First-principles data

Crystal & Space group & System & Method & Remark & Result \\
\hline
RhIrCu2 & R-3m & (0001) surface & RPBE & - & energy of hydrogen adsorption with the revised Perdew–Burke–Ernzerhof (RPBE) functional -0.07 eV; RPBE E$_{ad}$(CO) -0.54 eV; RPBE adsorption energy of H relative to that of CO 0.47 eV \\
europium nickel antimonide EuNi$_{2}$Sb$_{2}$ & I4/mmm & (001) facet & RPBE & - & energy of hydrogen adsorption with the revised Perdew–Burke–Ernzerhof (RPBE) functional 0.06 eV \\
Heusler Co$_{2}$TiGe(110) surface & - & - & RPBE & - & energy of hydrogen adsorption with the revised Perdew–Burke–Ernzerhof (RPBE) functional -0.68 eV; energy of nitrogen adsorption with the revised Perdew–Burke–Ernzerhof (RPBE) functional -1.38 eV; DFT-RPBE ΔΔE_ads(H − N) 0.70 eV \\
PdBi$_{2}$ intermetallic & P-3m1 & (0001) facet & RPBE & - & energy of hydrogen adsorption with the revised Perdew–Burke–Ernzerhof (RPBE) functional 0.35 eV; RPBE E$_{ad}$(CO) -0.01 eV; RPBE adsorption energy of H relative to that of CO 0.37 eV \\
monoclinic cobalt diantimonide(100) surface & P2$_{1}$/c & - & RPBE & - & energy of hydrogen adsorption with the revised Perdew–Burke–Ernzerhof (RPBE) functional -0.01 eV; RPBE E$_{ad}$(CO) -1.37 eV; RPBE adsorption energy of H relative to that of CO 1.36 eV \\
thorium ruthenium carbide ThRu$_{3}$C & Pm-3m & (100) facet & RPBE & - & energy of hydrogen adsorption with the revised Perdew–Burke–Ernzerhof (RPBE) functional -0.98 eV \\
zirconium niobium telluride Zr$_{4}$NbTe$_{4}$ & I4/m & (110) facet & RPBE & - & energy of hydrogen adsorption with the revised Perdew–Burke–Ernzerhof (RPBE) functional -0.06 eV \\
PaAu$_{2}$Sn intermetallic & Fm-3m & (110) facet & RPBE & - & energy of hydrogen adsorption with the revised Perdew–Burke–Ernzerhof (RPBE) functional -0.03 eV; RPBE E$_{ad}$(CO) -0.75 eV; RPBE adsorption energy of H relative to that of CO 0.73 eV \\
CoNiGa$_{2}$ intermetallic & Fm-3m & (210) facet & RPBE & - & energy of hydrogen adsorption with the revised Perdew–Burke–Ernzerhof (RPBE) functional -0.36 eV; energy of sulfur adsorption with the revised Perdew–Burke–Ernzerhof (RPBE) functional -1.20 eV; DFT-RPBE ΔΔE_ads(H − S) 0.84 eV \\
Mg4Rh3PtGa & Amm2 & (001) surface & RPBE & - & energy of hydrogen adsorption with the revised Perdew–Burke–Ernzerhof (RPBE) functional -0.21 eV; RPBE E$_{ad}$(CO) -0.36 eV; RPBE adsorption energy of H relative to that of CO 0.15 eV \\
aluminum molybdenum sulfide AlMo$_{6}$S$_{8}$ & P1 & (001) facet & RPBE & - & energy of hydrogen adsorption with the revised Perdew–Burke–Ernzerhof (RPBE) functional -0.53 eV \\
PdPt3Ga2Al2 & P21 & (100) surface & RPBE & - & energy of hydrogen adsorption with the revised Perdew–Burke–Ernzerhof (RPBE) functional 0.32 eV; RPBE E$_{ad}$(CO) -0.66 eV; RPBE adsorption energy of H relative to that of CO 0.98 eV \\
Ge1 La1 Pt1 Si2(100) surface & I4mm & - & RPBE & - & energy of hydrogen adsorption with the revised Perdew–Burke–Ernzerhof (RPBE) functional 0.04 eV; RPBE E$_{ad}$(CH$_{3}$) 0.76 eV; RPBE adsorption energy of H relative to that of CH$_{3}$ -0.73 eV \\
Pt5TlP & P4/mmm & (001) surface & RPBE & - & energy of hydrogen adsorption with the revised Perdew–Burke–Ernzerhof (RPBE) functional -0.38 eV \\
neptunium rhodium germanide NpRh$_{2}$Ge$_{2}$ & I4/mmm & (101) facet & RPBE & - & energy of hydrogen adsorption with the revised Perdew–Burke–Ernzerhof (RPBE) functional -0.47 eV; RPBE E$_{ad}$(CO) -1.49 eV; RPBE adsorption energy of H relative to that of CO 1.01 eV \\
marcasite-type iron diphosphide(101) surface & - & - & RPBE & - & energy of hydrogen adsorption with the revised Perdew–Burke–Ernzerhof (RPBE) functional -0.25 eV \\
cobalt nickel gallium germanide CoNiGa$_{2}$Ge & P3m1 & (11-20) facet & RPBE & - & energy of hydrogen adsorption with the revised Perdew–Burke–Ernzerhof (RPBE) functional -0.14 eV; energy of sulfur adsorption with the revised Perdew–Burke–Ernzerhof (RPBE) functional -0.90 eV; DFT-RPBE ΔΔE_ads(H − S) 0.76 eV \\
Cu$_{3}$Ga intermetallic & Pmmn & (001) facet & RPBE & relaxed again to a volume 8% larger than its try's & energy of hydrogen adsorption with the revised Perdew–Burke–Ernzerhof (RPBE) functional -0.05 eV; RPBE E$_{ad}$(CH$_{3}$) 1.11 eV; RPBE adsorption energy of H relative to that of CH$_{3}$ -1.16 eV \\